Computed values

| crystal | system | functional | remark | result |
|---|---|---|---|---|
| α-cristobalite SiO2(101) with 4.9 single silanols per nm² | etch step (*O)3Si(OH) + FNO(g) → (*O)3SiF + OH(NO)(g) (FNO replacing OH), 1.63 nm² cell | RPBE//r²SCAN+rVV10 | r2SCAN+rVV10 missed its lab check on barriers; a lower path may exist | activation energy from the adsorbed state 0.79 eV; transition-state energy vs. reactants at infinite separation 0.68 eV; reverse activation barrier relative to the adsorbed products 1.26 eV; overall barrier including desorption (largest rise from any state to a later one) 0.83 eV |
| stepped Si(001)-(2×1) with rebonded SB steps, Cl-terminated except at the reaction site | reaction H* + H* → H2(g) (recombinative desorption) at two neighbouring rebonded atoms at a step's foot (Si-H and Si-H), in-plane supercell area 4.73 nm² | rev-vdW-DF2//r²SCAN+rVV10 | r2SCAN+rVV10 missed its lab check on barriers | activation energy 2.11 eV; E_a,rev (from adsorbed products) -0.09 eV; overall energy barrier including desorption (largest rise from any state to a later one) 2.28 eV |
| fluorinated β-Ga2O3(010), θ(F) = 11.6 nm⁻² | ligand transfer F* + AlCl(CH3)2 → Cl* + AlF(CH3)2, which hands Cl to a top Ga atom (originally bonded to 3 F and 2 O; already with 1 Cl in place of as many F), 1.37 nm² slab cell | rev-vdW-DF2//r²SCAN+rVV10 | r2SCAN+rVV10 missed its lab check on barriers; a higher saddle may lie on the way; the surface is metastable, as it has a lower form | activation energy from the adsorbed state 0.46 eV; transition-state energy vs. reactants at infinite separation -1.30 eV |
| β-phase Si3N4(0001) with surface densities of 6.0 nm⁻² for fluorine and 6.0 nm⁻² for NH | ligand transfer F* + HCl → Cl* + HF, which hands Cl to a top Si atom (originally bonded to 3 N and 1 F), 1.50 nm² slab cell | r²SCAN+rVV10 | this method missed its lab check on barriers | activation energy from the adsorbed state 2.13 eV; transition-state energy vs. reactants at infinite separation 1.86 eV; reverse activation barrier relative to the adsorbed products 1.49 eV; overall barrier including desorption (largest rise from any state to a later one) 2.13 eV |
| non-crystalline Al2O3 with 7.2 F atoms per square nanometre | ligand transfer F* + HCl → Cl* + HF, which hands Cl to a top Al atom (originally bonded to 2 O and 2 F), 1.11 nm² slab cell | HSE06-D3(BJ)//r²SCAN+rVV10 | r2SCAN+rVV10 missed its lab check on barriers; a lower path may exist; one patch of a glass that a learned potential made; the barrier may be largely the molecule's release from another site; the surface is metastable, as it has a lower form | activation energy from the adsorbed state 0.73 eV; transition-state energy vs. reactants at infinite separation 0.14 eV; reverse activation barrier relative to the adsorbed products 0.39 eV; overall barrier including desorption (largest rise from any state to a later one) 0.73 eV |
| clean Ru(0001) | reaction BuCN → C5H8N* + H* (by C-H scission; BuCN = pentanenitrile), in-plane cell area 1.01 nm² | RPBE//r²SCAN+rVV10 | r2SCAN+rVV10 missed its lab check on barriers | activation barrier from the adsorbed state 1.02 eV; E_TS − E(separated reactants) 0.43 eV |
| clean InN(10-10) surface | reaction Mg(C5H5)2(g) → MgC5H5* + C5H5* (dissociative adsorption; MgC5H5 goes to the N atom and C5H5 to the In atom) at two bonded surface atoms (bare In and bare N), in-plane supercell area 1.61 nm² | rev-vdW-DF2//r²SCAN+rVV10 | r2SCAN+rVV10 missed its lab check on barriers; a higher saddle may lie on the way; the saddle covers only a later part of the step; the saddle may be that of another motion | barrier height with respect to an intermediate 0.76 eV; saddle-point energy relative to the separated reactants -2.32 eV; reverse reaction barrier measured from an intermediate 0.11 eV |
| clean Cu(111) | reaction EtI → I* + C2H5* (EtI = iodoethane), in-plane cell area 0.88 nm² | optB88-vdW//r²SCAN+rVV10 | r2SCAN+rVV10 missed its lab check on barriers | activation barrier from the adsorbed state 0.33 eV; E_TS − E(separated reactants) -0.37 eV |
| otherwise H-covered Si(001)-2×1 with rebonded SB steps | reaction GeH4(g) → GeH3* + H* (dissociative adsorption; GeH3 goes to the Ge atom and H to the Si atom) at two neighbouring rebonded atoms at a step's foot (bare Si and bare Ge), 4.73 nm² cell | rev-vdW-DF2//r²SCAN+rVV10 | r2SCAN+rVV10 missed its lab check on barriers | activation energy from the adsorbed state 0.12 eV; saddle-point energy relative to the separated reactants -0.44 eV; barrier for the reverse reaction 1.89 eV |
| hydrogenated amorphous carbon (a-C:H) with 36% H (modelled as C96H54) | reaction C=C + H2O → C(OH)-CH of one molecule with one C=C bond, at the bond with the lowest transition state found | r²SCAN on r²SCAN+rVV10 geometries | barely checked against measurements; the glass is a bond-switching model; probably about 0.2 eV too low, to judge by coupled cluster on molecules | barrier to reaction from the molecule's energetically most favourable state beside the bond 1.82 eV |
| otherwise Cl-covered Ge(001) with a (2×1) reconstruction | reaction BH3(g) → BH2* + H* (dissociative adsorption) at the two atoms of one dimer (bare Ge and bare Ge), in-plane supercell area 2.56 nm² | rev-vdW-DF2//r²SCAN+rVV10 | r2SCAN+rVV10 missed its lab check on barriers | activation energy from the adsorbed state 0.15 eV; saddle-point energy relative to the separated reactants -0.98 eV |
| clean W(110) | reaction C6H6 → C6H5* + H* (by C-H scission), in-plane cell area 1.13 nm² | optB88-vdW//r²SCAN+rVV10 | r2SCAN+rVV10 missed its lab check on barriers | activation barrier from the adsorbed state 0.87 eV; E_TS − E(separated reactants) -1.37 eV |
| a-HfO2 slab with 6.7 surface OH per nm² | reaction C4H9S* → C4H8 + S* + H* at a full inhibitor layer of butanethiol (bound by BuSH + OH* → C4H9S* + H2O; 3.3 per nm²), in-plane cell area 1.19 nm² | HSE06-D3(BJ)//r²SCAN+rVV10 | r2SCAN+rVV10 missed its lab check on layers' densities and losses; one patch of a glass that a learned potential made | activation barrier 2.27 eV; reaction energy with products adsorbed 1.11 eV; reaction energy after desorption of the gaseous product 1.93 eV; desorption energy of the gaseous by-product 0.82 eV |
| native cobalt oxide, modelled as wurtzite CoO(0001) with 5.7 bridging OH/nm² | reaction OH* + Hacac → acac* + H2O (Hacac = acetylacetone (enol)), in-plane cell area 1.40 nm² | HSE06-D3(BJ)//r²SCAN+rVV10 | r2SCAN+rVV10 missed its lab check on barriers | activation barrier from the adsorbed state 0.12 eV; E_TS − E(separated reactants) -0.60 eV |
| monoclinic ZrO2(-111), hydroxylated (4.5 bridging OH per nm²) | reaction BuSH → SBu* + H* (by S-H scission; BuSH = butanethiol), in-plane cell area 1.33 nm² | HSE06-D3(BJ)//r²SCAN+rVV10 | r2SCAN+rVV10 missed its lab check on barriers; includes a rearrangement of the surface | activation barrier from the adsorbed state 0.19 eV |
| 4H-polytype SiC(000-1) otherwise covered by H | reaction H2(g) + Cl* → H* + HCl(g) (exchange with a surface group; the two bonds swap partners) at a surface C atom, next to an H-covered C atom, in-plane cell area 0.98 nm² | rev-vdW-DF2//r²SCAN+rVV10 | not checked against measurements | activation energy from the adsorbed state 2.54 eV; saddle-point energy relative to the separated reactants 2.48 eV; E_a,rev (from adsorbed products) 3.20 eV |
| bare WC(0001), ending in W | reaction H2 → H* + H*, in-plane cell area 0.88 nm² | rev-vdW-DF2//r²SCAN+rVV10 | r2SCAN+rVV10 missed its lab check on barriers | activation barrier from the adsorbed state 0.19 eV; E_TS − E(separated reactants) -0.26 eV |
| clean Si(001)-(2×1) under +3.0% biaxial strain | reaction Ga (second layer) + Si (top layer) → Ga (top layer) + Si (second layer) (direct exchange between the top two layers; the two bonded atoms swap places directly, with no adatom or vacancy to help), in-plane supercell area 2.51 nm² | RPBE//r²SCAN+rVV10 | not checked against measurements; a bare dimer is flat rather than buckled in some state; a structure isn't fully relaxed; its electronic state is in doubt; on this stretched face a flat dimer may be lower; other bonds change too | activation energy 1.33 eV; barrier for the reverse reaction 1.86 eV |
| a-TiO2 slab with 4.1 surface OH per nm² | reaction Ru(chd)(CO)3 → Ru(chd)(CO)2* + CO (Ru(chd)(CO)3 = tricarbonyl(1,3-cyclohexadiene)ruthenium), in-plane cell area 1.46 nm² | HSE06-D3(BJ)//r²SCAN+rVV10 | r2SCAN+rVV10 missed its lab check on barriers; a lower path may exist; one patch of a glass that a learned potential made | activation barrier from the adsorbed state 1.85 eV; E_TS − E(separated reactants) 0.73 eV |
| otherwise bare GaN(11-20) | reaction NH3(g) + C2H5* → NH2* + C2H6(g) (exchange with a surface group; the molecule's H atom bonds to the surface group's C atom, and the rest of the molecule stays on the surface) at a surface Ga atom, next to an H-covered N atom, in-plane cell area 1.14 nm² | RPBE//r²SCAN+rVV10 | not checked against measurements | activation energy from the adsorbed state 1.73 eV; saddle-point energy relative to the separated reactants 0.91 eV; E_a,rev (from adsorbed products) 1.27 eV |
| Mo(110), with half a layer of O in threefold hollows (2×1) | reaction ZnEt2 → ZnEt* + Et* (dissociative adsorption), 1.12 nm² cell | rev-vdW-DF2//r²SCAN+rVV10 | r2SCAN+rVV10 missed its lab check on barriers | activation energy from the adsorbed state 0.02 eV; saddle-point energy relative to the separated reactants -0.95 eV; barrier for the reverse reaction 0.67 eV; overall energy barrier (largest rise from any state to a later one) 0.02 eV |
| AlN(0001) with a mixed 3:1 NH2:NH3 termination, one group on every top Al atom | reaction N-H* + HfCp2Me2 → N-Hf(C5H5)Me2* + CpH (HfCp2Me2 = bis(cyclopentadienyl)dimethylhafnium), in-plane cell area 1.00 nm² | rev-vdW-DF2//r²SCAN+rVV10 | r2SCAN+rVV10 missed its lab check on barriers; crowded by its periodic images; the polar slab has an unscreened field | activation barrier from the adsorbed state 2.55 eV; E_TS − E(separated reactants) 1.96 eV |